DFT results

Q: What does harmonic transition-state theory on RPBE//rev-vdW-DF2 give for the reaction Al(CH3CH(CH2)CH3)3Cl* + RhCl2* → Al(CH3CH(CH2)CH3)2Cl* + Rh(CH3CH(CH2)CH3)Cl2* on Al/Rh-terminated RhAl(110) (remark: a much lower path may exist; further bonds break past the saddle)?
A: The log10 of the forward rate constant in s⁻¹ (200 °C, per site at unit coverages) is -1.2, the log10 of the forward rate constant in s⁻¹ (300 °C, per site at unit coverages) is 1.3 and the log10 of the forward rate constant in s⁻¹ (400 °C, per site at unit coverages) is 3.1.

Task: estimate the rev-vdW-DF2 result for Me2AlCl on bare TiC(100) (associative (non-dissociative) adsorption at 0.82 nm⁻²).
Answer: shortest bond from adsorbate Cl to surface Ti 2.63 Å

Q: What does HSE06 ΔSCF on r2SCAN+rVV10 geometries give for a C atom (in C3H8AlO2; bonded to 3 H and C; one of 2 alike) of the adsorbed product of the step O-AlMe(OiPr)* + H2O → O-Al(OH)(OiPr)* + CH4 (earlier: AlMe2(OiPr) monomer binds at O-H and loses Me as CH4) on α-cristobalite SiO2(101) surface with 4.9 single silanol groups per nm² (adsorbate coverage of 0.61 per nm²) (remark: its lab check passed, but had no case like this; the product may have lower forms)?
A: The core-level C 1s binding energy (from the vacuum level of the adsorbate-free surface, calibrated to one measured line) is 290.08 eV.

Q: What does HSE06 on r2SCAN geometries (VASP) give for Sb on As's site at the coherent twin boundary on (111) in BAs (F-43m) (a rotation twin, charge 0, relative to its site in the bulk) (remark: not checked against measurements)?
A: The site energy (1.1 Å from the fault's middle towards the cation face, in hexagonal stacking) is -0.060 eV and the site energy (1.7 Å from the fault's middle towards the anion face, in cubic stacking) is -0.024 eV.

Q: What does rev-vdW-DF2 give for substitutional Hf on one Si site 4.4 Å below the Si-terminated (112) surface of tetragonal MoSi2?
A: The height of Hf above the clean surface's top atoms is -4.00 Å, the displacement of Hf from the lattice site is 0.36 Å, the distance from Hf to the nearest Mo is 2.61 Å, the distance from Hf to the nearest Si is 2.68 Å, the Bader charge of Hf is 1.22 e and the largest displacement of a host atom is 0.43 Å.

Q: What does DFT-r2SCAN give for an O atom (bonded to 1 In, 1 Ga and 2 Zn; 2.51 Å from the defect) at an O vacancy holding one H (charge +1; as H on metal; the missing O was bonded to 2 In, 1 Ga and 1 Zn; nearest metals Ga at 1.7 Å, Zn at 2.0 Å, In at 2.6 Å, In at 2.9 Å and Ga at 3.2 Å) in amorphous InGaZnO4 with a low mass density of 5.53 g cm⁻³ (remark: such values missed their lab check; a learned potential made the glass)?
A: The quadrupole coupling C_Q of ¹⁷O is -3.33 MHz and the field-gradient asymmetry η is 0.84.

Q: What does DFT-r2SCAN give for an O atom (bonded to 1 In and 2 Ga at 1.84 to 2.11 Å) in amorphous indium gallium oxide with an atomic In:Ga ratio of 1:5 (pristine, quenched model 1) (remark: such values missed their lab check; a learned potential made the glass)?
A: The quadrupole coupling C_Q of ¹⁷O is 5.60 MHz and the field-gradient asymmetry η is 0.26.

Task: estimate the B2GP-PLYP-D3(BJ)//ωB97X-D3(BJ) result for the gas-phase dissociative electron attachment e⁻ + TiCpBr2 → TiBr2 + Cp⁻ (remark: not checked against measurements).
Answer: thermochemical threshold energy at 0 K 2.31 eV

Task: estimate the scalar-relativistic CCSD(T) result for an isolated Li⁰–C⁰ atom pair (lowest state found, impact parameter b = 0, vs. Ecm) (remark: not checked against measurements).
Answer: distance of closest approach (at 1 eV) 1.276 Å, distance of closest approach (at 3 eV) 1.180 Å, distance of closest approach (at 10 eV) 0.925 Å, distance of closest approach (at 30 eV) 0.642 Å, distance of closest approach (at 100 eV) 0.4197 Å and distance of closest approach (at 300 eV) 0.2666 Å

Task: estimate the LAK on r2SCAN geometries result for a Ga atom (bonded to 5 O; 3.89 Å from the defect) at an O vacancy holding one H (charge +1; as H on metal; the missing O was bonded to 3 Ga; nearest metals Ga at 1.8 Å, Ga at 2.2 Å, Ga at 2.4 Å, Ga at 3.3 Å and Ga at 3.5 Å) in amorphous gallium zinc oxide with an atomic Ga:Zn ratio of 5:1 (remark: such values missed their lab check; a learned potential made the glass).
Answer: quadrupole coupling C_Q of ⁷¹Ga 11.2 MHz

Q: What does r2SCAN+rVV10 give for layer-doped t-ZrO2 (P42/nmc, Y cation fraction 6.25%, adjacent cation planes parallel to the polar phase's ac plane filled in succession, charge compensated by vacancies on 1.56% of the O sublattice) (Zr30Y2O63 cell at its equilibrium lattice parameters) (remark: this method missed its lab check)?
A: The energy relative to the polar Pca21 phase is 3.7 meV per formula unit.

Task: estimate the ωB97X-V result for the post-abstraction complex for ReF6 + H → ReF5 + HF (gas phase) (triplet multiplicity).
Answer: Re-F distance (bond that the reaction breaks) 2.23 Å, Re-F Mayer bond order (bond that the reaction breaks) 0.27, H-F distance (bond that the reaction forms) 0.94 Å and H-F Mayer bond order (bond that the reaction forms) 0.90

Task: estimate the DFT-r2SCAN result for an O atom (bonded to 4 In; 2.57 Å from the defect) at interstitial H (charge -1; as H on metal; nearest metals Ga at 1.7 Å, In at 1.9 Å, In at 3.0 Å, Ga at 3.0 Å and In at 3.2 Å) in a-In–Ga–Zn–O with cation ratio In:Ga:Zn = 2:1:2 (remark: not checked against measurements; a learned potential made the glass; usually not the lowest form at this charge; without the cell's charged background, about 0.2 eV higher per unit of positive charge; with the core hole its sign may differ).
Answer: initial-state O 1s binding-energy shift (relative to its element's mean in the defect-free film) 0.02 eV and initial-state O 1s binding-energy shift (relative to the same atom without the defect) -0.16 eV

Task: estimate the HSE06 on r2SCAN geometries result for an O atom (bonded to 1 Ga and 2 Zn; 3.00 Å from the defect) at an O vacancy holding one H (charge -1; as H on metal; the missing O was bonded to 2 In and 2 Zn; nearest metals In at 1.3 Å, In at 1.7 Å, In at 2.8 Å, Zn at 3.8 Å and Ga at 3.8 Å) in a-In–Ga–Zn–O with cation ratio In:Ga:Zn = 3:1:2 (remark: such values missed their lab check; a learned potential made the glass; metals trap two of the electrons, and in HSE06 such forms are almost never as stable as charge +1; the sign means little, as η is near 1).
Answer: quadrupole coupling C_Q of ¹⁷O 4.82 MHz

Q: What does PBEsol ΔSCF on r2SCAN geometries give for the carbon–vacancy complex (C_N–V_N) in β-silicon nitride (charge +2, on the N site with 3 Si at 1.73 Å and the N site with 3 Si at 1.73 to 1.74 Å, atom: N with 3 Si at 1.66 to 1.77 Å, 2.8 Å from the defect) (remark: such values missed their lab check)?
A: The core-level N 1s binding-energy shift (relative to the same site in the perfect crystal) is 1.67 eV and the core-level N 1s binding-energy shift (relative to the mean over N's sites in the perfect crystal) is 1.77 eV.

Task: estimate the rev-vdW-DF2 result for cyclo[CH2CH2CHCHCH]* → CpH* + H* on Mo(111).
Answer: C-H distance in the transition state (breaking bond) 1.55 Å, magnitude of the transition state's imaginary frequency (rigid slab) 905 cm-1, net Bader charge on the adsorbate in the transition state -1.04 e and zero-point correction to the forward barrier -0.11 eV

Task: estimate the r2SCAN-D4//ωB97X-D3(BJ) result for the gas-phase dissociative ionization e⁻ + AlMeI → AlMe + I⁺ + 2 e⁻ (remark: not checked against measurements).
Answer: thermochemical threshold energy at 0 K 12.89 eV

Q: What does DFT-r2SCAN give for iridium (No. 225) (tensile axis ∥ [210], all other σij = 0) (remark: past the first instability in r2SCAN)?
A: The distance between the Ir-Ir neighbours that the load stretches most (at 8.8% tensile strain) is 2.933 Å, the distance between the Ir-Ir neighbours that the load stretches most (at 10% tensile strain) is 2.968 Å, the distance between the Ir-Ir neighbours that the load stretches most (at 11.2% tensile strain) is 3.005 Å and the distance between the Ir-Ir neighbours that the load stretches most (at 12.5% tensile strain) is 3.043 Å.

Q: What does optB88-vdW//rev-vdW-DF2 give for the reaction cod* → cyclo[CH2CH2CHCHCH2CHCHCH]* + H* on Si-terminated PtSi(011) (axes b < a < c) (cod: 1,5-cyclooctadiene) (remark: the same calculation in rev-vdW-DF2 missed its lab check)?
A: The activation barrier from the adsorbed reactant is 1.22 eV and the energy of the transition state relative to the gas-phase reactant is -0.76 eV.

Q: What does r2SCAN + spin-orbit coupling give for alpha-NaHg (after r2SCAN structural relaxation, unit cell with c < a < b)?
A: The mean Fermi velocity is 7.94 ×10⁵ m/s.

Q: What does harmonic transition-state theory on rev-vdW-DF2 give for the reaction cyclo[CCCHCHCH]* → CHCHCHCC* on Al-terminated RuAl(100) precovered with 5.6 Cl per nm² (surface cell area 1.07 nm²) (remark: this method missed its lab check on clean surfaces' barriers; the surface itself rearranges; the search may have missed a lower arrangement of the layer)?
A: The log10 of the backward rate constant in s⁻¹ (300 °C) is 5.9.

Task: estimate the r2SCAN ΔSCF on r2SCAN+rVV10 geometries result for a Si atom (in Cl2Si; bonded to 2 Cl, and to 3 Rh of the surface; one of 2 alike) of reacted Si2Cl6 (split into 2 × Cl2Si (on Rh) and 2 × Cl (on Rh)) on bare Rh(111) surface (adsorbate coverage of 1.01 per nm²) (remark: its lab check passed, but had no case like this; other products may be lower).
Answer: core-level Si 2p3/2 binding energy (from the Fermi level, calibrated to one measured line) 100.53 eV

Task: estimate the harmonic transition-state theory on optB88-vdW//rev-vdW-DF2 result for the reaction Ti(N(CH3)2)2NCl* → Ti(N(CH3)2)2Cl* + N* on N/Ti-terminated TiN(100) (remark: the same calculation in rev-vdW-DF2 missed its lab check on barriers).
Answer: log10 of the forward rate constant in s⁻¹ (200 °C) -18.5, log10 of the forward rate constant in s⁻¹ (300 °C) -12.9, log10 of the forward rate constant in s⁻¹ (400 °C) -9.0 and log10 of the backward rate constant in s⁻¹ (300 °C, per site at unit coverages) 10.7

Q: What does DFT-r2SCAN give for the P_Si substitutional defect at the coincidence-site-lattice interface of Si-terminated CoSi2(111) with β-phase Si3N4(0001) (solute replacing Si, d = 0.7 Å from the interface plane, solute density 1/0.49 nm⁻², coincidence cell 4:1, twist 0°, ε(Si3N4) = -1.2%, -1.2%) (remark: not checked against measurements; an idealized interface, with no sites tried inside the Si3N4)?
A: The segregation energy from a substitutional site in bulk CoSi2 (negative if bound) is 0.33 eV.

Task: estimate the PBEsol ΔSCF on HSE06 geometries result for a Zn atom (bonded to 4 O at 1.92 to 2.00 Å; 2.4 Å from the defect's centre; 0.4 Å into the amorphous InGaZnO4 from the interface) at an O vacancy with added 2 H (charge +2; 1.0 Å into the amorphous SiO2 from the interface) in a stack of amorphous SiO2 on amorphous InGaZnO4 (remark: atoms' shifts narrowly missed their lab check; one small model of the interface; includes a wider rearrangement of the stack).
Answer: core-level Zn 2p binding-energy shift (relative to the same atom without the defect) 0.58 eV, initial-state part of the Zn 2p shift (relative to the same atom without the defect) 0.69 eV and final-state (screening) part of the Zn 2p shift (relative to the same atom without the defect) -0.11 eV

Q: What does ωB97M-V/SMD//B3LYP-D4 give for the formation of P(O)(OH)2(OGeH2SiH3) and SiH4 from H3PO4 and GeH2(SiH3)2 in aqueous solution (undissociated species, c = 1 mol/L, pure H2O as implicit solvent only) (remark: checked against only a few measurements)?
A: The Gibbs energy of reaction at 25 °C is -17.7 kJ/mol and the electronic energy of reaction is -19.0 kJ/mol.

Task: estimate the r2SCAN+rVV10 result for Sc-doped tetragonal (P42/nmc) ZrO2 with Sc on 6.25% of cation sites and compensating vacancies on 1.56% of O sites (polar-phase (001) in-plane lattice, ε∥ = +1%, this phase in its lowest-energy epitaxial orientation, single quasirandom Zr30Sc2O63 supercell).
Answer: volume per cation site 34.29 Å³ and mean in-plane stress (positive if tensile) 5.4 GPa

Task: estimate the r2SCAN ΔSCF result for an interstitial platinum atom (Pt_i) in silicon (charge 0, atom: Si with 4 Si at 2.31 to 2.52 Å and 1 Pt at 2.40 Å, 2.4 Å from the defect) (remark: such values missed their lab check; one k-point can split like atoms by about 0.3 eV; the frozen core may make Si's shifts 10 to 20% too large).
Answer: core-level Si 2p binding-energy shift (relative to the perfect crystal) 0.10 eV, initial-state part of the Si 2p shift (relative to the perfect crystal) 0.19 eV and final-state (screening) part of the Si 2p shift (relative to the perfect crystal) -0.09 eV

Q: What does r2SCAN+rVV10 give for Gd-doped wurtzite AlN with Gd on 16.7% of cation sites ((0001) film, equibiaxial strain +1%, one SQS realization (Al40Gd8N48), single polarization domain) (remark: not checked against measurements)?
A: The elastic constant C11 is 301 GPa, the elastic constant C12 is 126 GPa, the elastic constant C13 is 112 GPa, the elastic constant C33 is 286 GPa and the elastic constant C44 is 96 GPa.

Task: estimate the DFT-HSE06 result for antimony on a lattice site (Sb_Ge) in germanium (each chemical potential set to the energy per atom of the pure element) (remark: an unsure finite-size correction; not checked against measurements).
Answer: formation energy with Fermi level in mid gap 0.66 eV, most stable charge with Fermi level in mid gap 1 e and formation energy with Fermi level at valence band top (charge +1) 0.28 eV

Q: What does r2SCAN-D4//ωB97X-D3(BJ) give for the gas-phase dissociative ionization e⁻ + SiH(SH) → SiH + SH⁺ + 2 e⁻ (remark: not checked against measurements)?
A: The thermochemical threshold energy at 0 K is 14.17 eV.

Q: What does r2SCAN+rVV10//rev-vdW-DF2 give for the reaction SiI* → I* + Si* on Ru/Si-terminated CsCl-type RuSi(110) (remark: not checked against measurements)?
A: The reaction energy (each species adsorbed separately) is 0.01 eV.